When rhombohedral Ga₃VO₇ (No. 160) ((112̄0)-plane biaxial strain: +1%) is calculated with r2SCAN+rVV10, the strain energy E_s is 1.723 meV per atom and the average in-plane stress (σ_xx + σ_yy)/2 (tensile > 0) is 2.353 GPa.

When orthorhombic SiGe (No. 51) ((010)-plane biaxial strain: +1.5%) is calculated with r2SCAN meta-GGA, the strain energy E_s is 5.544 meV per atom and the average in-plane stress (σ_xx + σ_yy)/2 (tensile > 0) is 2.881 GPa.

When orthorhombic Tl₂PdCl₃Br (No. 38) (uniaxial strain ε = -1.6% along [001]) is calculated with r2SCAN meta-GGA, the strain energy E_s is 0.413 meV per atom and the tension-positive uniaxial stress is -0.257 GPa.

We ran r2SCAN+D3(BJ) on rhombohedral MgCaO₂ (No. 166) ((0001)-plane biaxial strain: -0.8%) and found that its strain energy E_s is 1.405 meV per atom and its average in-plane stress (σ_xx + σ_yy)/2 (tensile > 0) is -2.518 GPa.

We ran PET-OMat-S (machine-learned potential) on cubic HfNiCuIn (No. 216) ((001)-plane biaxial strain: -3%) and found that its strain energy E_s is 11.73 meV per atom and its average in-plane stress (σ_xx + σ_yy)/2 (tensile > 0) is -3.973 GPa.

When trigonal KNaTiF₆ (No. 149) ((101̄0)-plane biaxial strain: +1%) is calculated with PET-OMat-S (machine-learned potential), the strain energy E_s is 0.369 meV per atom and the average in-plane stress (σ_xx + σ_yy)/2 (tensile > 0) is 0.339 GPa.

We ran r2SCAN meta-GGA on MgAl₂O₄ spinel (No. 227) (uniaxial strain ε = +1% along [110]) and found that its strain energy E_s is 0.820 meV per atom and its tension-positive uniaxial stress is 2.768 GPa.

When 2H-MoTe₂ (+3.6% [112̄0]/[0001] shear strain) is calculated with vdW-DF-cx, the strain energy E_s is 2.345 meV per atom and the shear stress σ_s is 0.790 GPa.

We ran PET-OMAD-S (machine-learned potential) on wurtzite GaP (P63mc) (+1.5% biaxial strain in the (11-20) plane) and found that its strain energy E_s is 4.638 meV per atom and its average in-plane stress (σ_xx + σ_yy)/2 (tensile > 0) is 2.405 GPa.

When wurtzite BP (No. 186) (uniaxial strain ε = +1.6% along [0001]) is calculated with GFN1-xTB (tight binding), the strain energy E_s is 3.795 meV per atom and the tension-positive uniaxial stress is 6.247 GPa.

We ran DFT-LDA on rhombohedral Ag₂PtF₆ (No. 148) (+0.75% [11̄00]/[0001] shear strain) (remark: doubtful: it relaxed to a cell whose proportions differ from the given one's by over 8%) and found that its strain energy E_s is 0.030 meV per atom and its shear stress σ_s is 0.093 GPa.

We ran PET-OMAD-S (machine-learned potential) on orthorhombic Cs₂HgClBr₃ (No. 71) ((100)-plane biaxial strain: +1%) and found that its strain energy E_s is 0.767 meV per atom and its average in-plane stress (σ_xx + σ_yy)/2 (tensile > 0) is 0.319 GPa.